Computed values

Task: estimate the r2SCAN result for a Cr_V center (site 1 of 4) in trigonal ordered Zr0.25Ti0.75V2 (P3m1) (1 in 24).
Answer: electronic density of states near the Fermi level (within about 0.4 eV) 1.728 states/eV per atom

Q: What does PBEsol give for the monoclinic Ge3 Se4(010) surface (C2/m) (5.6 Å film) (remark: doubtful)?
A: The electronic density of states near the Fermi level (within about 0.2 eV) is 0.363 states/eV per atom.

Q: What does r2SCAN give for a W_Si center in hafnon (hafnium(IV) silicate) (1 in 8) (remark: doubtful: two programs disagree under PBEsol)?
A: The highest spin moment of any atom is 0.833 μB.

Task: estimate the PBEsol result for a neutral Ga vacancy in PdGaF6 (P-1) (32-atom cell).
Answer: electronic density of states near the Fermi level (within about 0.4 eV) 0.473 states/eV per atom

Task: estimate the PBEsol result for tetragonal Cu2 La1 Zn2 (I4/mmm).
Answer: electronic density of states near the Fermi level (within about 0.4 eV) 0.636 states/eV per atom

Q: What does r2SCAN+rVV10 give for a Pd_Zr center in 1T-zirconium(IV) telluride (1 in 9)?
A: The a is 3.966 Å, the c lattice constant is 6.741 Å, the mean dopant–neighbour distance over the 6 closest atoms is 2.774 Å and the relative change in volume per atom is -0.732 %.

Q: What does LAK give for a Kr_i^{0} center in trigonal ordered SnS1.5Se0.5 (P3m1) (24-atom cell)?
A: The calculated maximum bandgap in the neighbourhood of the Fermi energy is 1.358 eV and the calculated gap between the highest occupied and lowest unoccupied levels is 1.358 eV.

Task: estimate the r2SCAN result for Pd substituting for Ni (site 1 of 5) in CrFeNi14 (P4/mmm) (1 in 28).
Answer: electronic density of states near the Fermi level (within about 0.4 eV) 1.079 states/eV per atom, electron spin polarization in an energy window around E_F -43.66 %, total spin magnetic moment of the cell 30.97 μB and highest spin moment of any atom 3.201 μB

Task: estimate the r2SCAN+rVV10 result for the perovskite scandium chromite(001) surface (10.0 Å film) (remark: not the ground state).
Answer: highest spin moment of any atom 2.512 μB

Q: What does HISS give for tetragonal Pd14 Sn1 Ti1 (P4/mmm)?
A: The electronic density of states near the Fermi level (within about 0.4 eV) is 0.529 states/eV per atom.

Task: estimate the PBEsol result for a neutral S vacancy (site 7 of 7) in Pb4Sn4S7Se (Pm) (32-atom cell).
Answer: average outward relaxation of the first-neighbor shell around the defect -0.078 Å and maximum host-atom displacement Δr_max 0.174 Å

Q: What does HISS give for the trigonal Co3 Ir1 Ni2(11-20) surface (P3m1) (5.1 Å film)?
A: The electronic density of states near the Fermi level (within about 0.2 eV) is 0.249 states/eV per atom and the electron spin polarization in an energy window around E_F is 19.58 %.